Simulation summary

TASK gives a mercury atom occupying a cadmium lattice site (Hg_Cd) in Cd₂GeAs₄ in Pnma (1 out of 8) a calculated largest spacing between adjacent energy levels near the Fermi level of 0.666 eV and a calculated electronic gap between occupied and empty levels of 0.666 eV. hybrid DFT (HSE06) predicts that Bi₆O₃GeS₅ in Cm (short dopant–dopant distance) has a calculated largest spacing between adjacent energy levels near the Fermi level of 0.398 eV and a calculated electronic gap between occupied and empty levels of 0.398 eV. optB88-vdW gives a neutral zirconium vacancy (V_Zr) (site 2 of 2) in zirconium oxide ZrO₂ in C2/m (36-atom supercell) a calculated largest spacing between adjacent energy levels near the Fermi level of 3.342 eV and a calculated electronic gap between occupied and empty levels of 0.232 eV. In experiments on undoped ZrO2 (phase not stated), the band gap is 5.8 eV. hybrid DFT (HSE06) predicts that a sulfur atom occupying a nitrogen lattice site (S_N) in YTiNO₂ in I2₁2₁2₁ (1 out of 8) (remark: doubtful: the run may have ended in a false, metastable or unconverged electronic or spin state) has a calculated largest spacing between adjacent energy levels near the Fermi level of 2.453 eV and a calculated electronic gap between occupied and empty levels of 0.000 eV.